Computed values

- SiH3CH3* → CH3* + SiH3* on tetragonal MoSi2(112) (Si-terminated) with 12.1 O/nm² preadsorbed, supercell area of 1.24 nm²: harmonic transition-state theory on RPBE//rev-vdW-DF2 (remark: the surface itself rearranges; the layer rearranges into a higher form than its reference, and a lower one may exist; the layer has a lower arrangement that the search missed; may include a further rebuilding of the surface; only an estimate, as no saddle converged) log10 of the backward rate constant in s⁻¹ (300 °C, per site at unit coverages) -5.6
- reaction Ir(C2H4)2(Cp)* → Ir(cyclo[CCHCHCHCH])(C2H4)2* + H* on Ir(111): harmonic transition-state theory on optB88-vdW//rev-vdW-DF2 (remark: the same calculation in rev-vdW-DF2 missed its lab check on barriers; an adsorbate's ring lies on the surface, and has nearly left its metal; the barrier may be too low, as DFT didn't follow the whole path; no saddle, as the path falls straight to the products) log10 of the backward rate constant in s⁻¹ (300 °C, per site at unit coverages) -10.4